SnKH (Ama2, orthorhombic), (001) in-plane biaxial strain of -3% by N12-SX (remark: doubtful: the cells may differ in a second way, such as a distortion that only some of them made, so their differences needn't come from the stated change) → theoretical smallest direct gap 1.419 eV